NaMg$_5$As (P4/nmm, tetragonal) by r²SCAN+rVV10 -> formation energy per atom -0.25 eV atom⁻¹
lanthanum oxide iodide (P4/nmm, tetragonal) by r²SCAN+rVV10 -> formation energy per atom -3.10 eV atom⁻¹
Ga$_2$B$_4$P$_5$O$_{20}$(PO$_4$) (P-4, tetragonal) by r2SCAN -> formation energy per atom -2.40 eV atom⁻¹
manganese disulphide (Pnnm, orthorhombic) by r2SCAN -> formation energy per atom -0.69 eV atom⁻¹ [experiment: MnS2 (hauerite, Pa-3): formation enthalpy -223.8 kJ/mol (298 K)]
calcium nickel nitride (P4/mmm, tetragonal) by r2SCAN -> formation energy per atom -0.73 eV atom⁻¹
Rb$_2$Ge$_2$Se$_5$ (C2/c, monoclinic) by r²SCAN+rVV10 -> formation energy per atom -0.81 eV atom⁻¹
Au$_3$TaTe$_4$ (P-43m, cubic) by r2SCAN -> formation energy per atom -0.25 eV atom⁻¹
LiIrAuIn$_4$ (P4/mmm, tetragonal) by PBE -> formation energy per atom -0.29 eV atom⁻¹
LiCaCl$_3$ (R3c, rhombohedral) by r2SCAN -> formation energy per atom -2.46 eV atom⁻¹
potassium trichloride (Pnma, orthorhombic) by HSE06 -> formation energy per atom -1.04 eV atom⁻¹
Pt3Tl2Pb (P6/mmm) by r2SCAN -> formation energy per atom -0.10 eV atom⁻¹
CsRb2Ag3Bi2 (R3m) by r2SCAN -> formation energy per atom -0.32 eV atom⁻¹
SrLaTl$_2$As$_3$ (P2$_1$/m, monoclinic) by r²SCAN+rVV10 -> formation energy per atom -0.87 eV atom⁻¹
Ba$_8$HfSn$_7$O$_{24}$ (R-3m, rhombohedral) by r2SCAN -> formation energy per atom -2.62 eV atom⁻¹
KAu$_2$Si$_2$ (I4/mmm, tetragonal) by PBEsol -> formation energy per atom -0.16 eV atom⁻¹
BaSrSeS (R3m) by HSE06 -> formation energy per atom -2.28 eV atom⁻¹
Rb2CuVS4 (Fddd) by r²SCAN+rVV10 -> formation energy per atom -1.21 eV atom⁻¹
GeNCl (Pca21) by rev-vdW-DF2 -> formation energy per atom -0.51 eV atom⁻¹
α-calcium pentafluoroaluminate (C2/c, monoclinic) by r2SCAN -> formation energy per atom -4.03 eV atom⁻¹
NaYP2O7 (P21) by r2SCAN -> formation energy per atom -2.87 eV atom⁻¹
Li$_2$MgF$_4$ (C2/m, monoclinic) by rev-vdW-DF2 -> formation energy per atom -3.31 eV atom⁻¹
CsNa$_2$BAs$_2$ (I4/mmm, tetragonal) by rev-vdW-DF2 -> formation energy per atom -0.36 eV atom⁻¹
Rb2Au3Bi (R3m) by PBE -> formation energy per atom -0.29 eV atom⁻¹
TlGeCl$_3$ (R3c, rhombohedral) by r2SCAN -> formation energy per atom -1.04 eV atom⁻¹
KNa(NO2)2 (Pmm2) by r2SCAN -> formation energy per atom -0.93 eV atom⁻¹
Na$_2$WSe$_4$ (Pnma, orthorhombic) by r²SCAN+rVV10 -> formation energy per atom -0.77 eV atom⁻¹
CsScO2 (R3m) by PBEsol -> formation energy per atom -2.63 eV atom⁻¹
NdIrSi$_3$ (I4mm, tetragonal) by r2SCAN -> formation energy per atom -0.86 eV atom⁻¹
AcPd$_3$ (P6$_3$/mmc, hexagonal) by r2SCAN -> formation energy per atom -0.75 eV atom⁻¹
LiMgPdCu (F-43m, cubic) by r2SCAN -> formation energy per atom -0.29 eV atom⁻¹
Zr$_5$Si$_3$B (P6$_3$/mcm, hexagonal) by r2SCAN -> formation energy per atom -0.87 eV atom⁻¹
Pa$_3$Sb$_4$ (I-43d, cubic) by PBEsol -> formation energy per atom -0.53 eV atom⁻¹